a T-phase (P42/nmc) Hf0.5Zr0.5O2 (101) film with 6 layers of metal ions and vacuum on both sides (indexed on a 3.6 × 3.6 × 5.2 Å cell, Hf and Zr in alternate planes, bare, doped with 1 Sr for Hf and 1 O vacancy per 45 Å² cell, dopants in the second cation layer) was studied in r²SCAN+rVV10 (remark: this method missed its lab check; the doped film is only metastable; the doped film is only metastable with the dopants in the middle), where its segregation energy from the film's middle (negative if favorable) equals -2.199 eV per Sr.